{"formula": "strontium aluminum nitride (Sr₃Al₃N₅)", "sg": "P1̄, triclinic", "case": "(101̄)-oriented surface", "xc": "r2SCAN", "ionisation energy [eV]": 2.5}